Calculated properties

According to PBEsol on HSE06 geometries, a substitutional niobium impurity at the hafnium site neighboring a substitutional aluminum impurity at the hafnium site (Nb_Hf–Al_Hf) in monoclinic hafnium(IV) oxide in P2_1/c (charge +1, spin 1/2, about C1 symmetry, nucleus: Hf with 7 O at 2.03 to 2.28 Å, 2.28 Å from the atom with the most spin) (remark: a lower, rearranged state exists) has a Voronoi atomic spin population ρ of -0.010 electrons.